DFT results

crystal, symmetry, system, functional, remark, defect formation energy [eV]
Ti2Ir6B (titanium iridium boride), "P4/mmm, no. 123", "neutral Ir vacancy (VIr) (13-fold site), 36-atom cell, from the pure elements", DFT-r2SCAN, doubtful, 1.3
In3Ga3AlAs7, P1, "neutral Al-on-As antisite (site 5 of 7), 28-atom cell, from the pure elements", DFT-PBEsol, -, 2.3